When ZnTe (phase not stated) is measured, the ionisation energy is 5.76 eV (photothreshold). Calculations on the (11-20) wurtzite ZnTe surface [P6_3mc] (10.9 Å thick) with r2SCAN yield a valence band maximum below the vacuum level of 5.57 eV.
Calculations on the (001) intermetallic AgAl surface [I4_1/amd] (6.3 Å thick) with WC (remark: doubtful) yield a density of electronic states g(E) within roughly 0.2 eV on either side of the Fermi level of 0.434 states/eV per atom.
With PBE, we obtain for neutral antisite Co on the Pt sublattice (CoPt) in PtCo3GeSi3 [R3] (32-atom supercell, referenced to the pure elements) an E_f of -0.68 eV.
With r2SCAN+D3(BJ), we obtain for the scandium tantalum sulfide ScTaS6 [Pm] a mean atomic volume of 19.4 Å^3/atom.
Calculations on a Hf-on-Ti substitution (HfTi) in ordered Zr0.5Ti0.5N [R-3m] (25% Hf doping) with PBE yield a unit cell dimension a of 3.164 Å, a c-axis lattice parameter of 30.86 Å, a mean dopant-site bond length (CN = 6) of 2.238 Å and a per-atom volume change ΔV/V_0 of 2.620 %.
Calculations on the (110) D03 Fe3Si surface (7.9 Å thick) with SevenNet-l3i5 (machine-learned potential) yield a surface energy of 1.41 J m⁻².
With HSE06@PBE, we obtain for the potassium gold silicide K3AuSi4 [Pmmn] a calculated band-gap energy of 1.22 eV.
With PET-MAD-S 1.6+D3(BJ) (machine-learned potential), we obtain for a (010)-oriented surface of aluminum indium gallium antimonide Al2InGa3Sb6 [Cm] (19.7 Å thick) a surface energy of 0.73 J m⁻².
Calculations on ordered Ga0.75Al0.25As0.75Sb0.25 [P3m1] with PET-OMAD-S (machine-learned potential) yield a C44 of 27.81 GPa, a ν_H of 0.268, a H_V (empirical estimate) of 4.924 GPa, an aggregate compressional wave velocity V_P of 4.531 km/s, a v_t (polycrystal) of 2.552 km/s and a Debye temperature from elastic wave velocities of 292.4 K.
With PBEsol, we obtain for ordered In0.2Ga0.2Al0.6As [Cm] a mean Ga–neighbor distance (4 nearest neighbors) of 2.460 Å and a mean In–neighbor distance (4 nearest neighbors) of 2.610 Å.
With WC, we obtain for the (11-20) surface of TlAlPAs [P3m1] (10.3 Å film) an electron affinity of 4.26 eV.
With HSE06@PBE, we obtain for a (0001)-oriented surface of calcium magnesium antimonide CaMg2Sb2 [P-3m1] (22.4 Å thick) an electron affinity of 2.46 eV.
With r2SCAN, we obtain for ordered Al0.75In0.25Sb [P-43m] a unit cell dimension a of 6.272 Å, a ρ_calc of 4.595 g/cm³, an average nearest-neighbor distance of 2.702 Å and a mean Al–neighbor distance (4 nearest neighbors) of 2.688 Å.
Calculations on ordered Si0.5Ge0.5 [Pmma] with PBE yield a unit cell dimension a of 3.960 Å, a cell length b of 3.966 Å and a c-axis lattice parameter of 5.597 Å.
Calculations on a (10-10)-oriented surface of zirconium tantalum carbide ZrTa2C3 [P-3m1] (11.0 Å thick) with PBEsol yield a WF of 4.46 eV.
Calculations on neutral antisite Ti on the Mo sublattice (TiMo) in titanium molybdenum nitride TiMoN2 [P-3m1] (calculated in a cell of 36 atoms) with r2SCAN yield an average outward displacement of the defect's nearest neighbors of -0.028 Å and a maximum host-atom displacement of 0.053 Å.
Calculations on a (11-20)-oriented surface of strontium zinc arsenide SrZn2As2 [P-3m1] (4.3 Å thick) with CHGNet 0.3.0 (machine-learned potential) yield a surface energy of 0.31 J m⁻².
Calculations on Ta substituting for Nb in NbWS3Te [P3m1] (1 in 4) with LDA (remark: doubtful: it includes the strain energy of another functional's geometry) yield a substitution energy E_sub of 0.19 eV.
With HSE06, we obtain for the (11-20) SnPbSTe surface [R3m] (6.6 Å thick) an electron affinity of 3.91 eV.
With PBEsol, we obtain for intermetallic FeRu2Co3Ni6 [Cm] a magnetic moment of 0.82 μB per atom.
With PET-OMAD-S (machine-learned potential), we obtain for a (001)-oriented surface of titanium niobium nitride TiNbN2 [I4_1/amd] (8.6 Å thick) a surface energy of 1.09 J m⁻².
With PBE+D3(BJ), we obtain for Te7Se5 [P1] a mean atomic volume of 28.8 Å^3/atom.
Calculations on ordered AgGaSe0.5S1.5 [C2] with PBEsol yield a ρ_calc of 5.011 g/cm³, an average nearest-neighbor distance of 2.370 Å, a unit cell dimension a of 12.11 Å, a cell length b of 5.683 Å, a c-axis lattice parameter of 5.776 Å and a β (conventional cell) of 117.9 deg.
Calculations on InAlS3 [Cm] with PBE+D3(BJ) yield a mean interlayer distance of 8.918 Å.